{"compound": "AuAl2", "space_group": "Fm-3m, no. 225", "system": "V_Au–He complex, He adjacent to 8 Al and 5 Au", "method": "DFT (r2SCAN)", "closest He-Al contact [Å]": 2.62, "closest He-Au contact [Å]": 2.97, "He distance to the closest unrelaxed Al site (occupied sites only) [Å]": 2.58, "separation between the helium atom and the closest vacant gold lattice site [Å]": 3.0}